First-principles data

r2SCAN, of the electrons alone, at long wavelengths predicts that KNaAu2Te2 (Ibam) has a n_max − n_min of 0.962. DFT-r2SCAN gives orthorhombic I2 O4 Sb3 Tl1 (Amm2) a formation energy of -1.1 eV per atom. DFT-r2SCAN predicts that orthorhombic Br5 Cd3 I1 (Pmn2₁) has a calculated smallest valence-to-conduction band separation at the same k-point of 2.26 eV. r2SCAN+rVV10 predicts that O3-NiO₂ has a magnetic moment per atom of 0.0 μB/atom.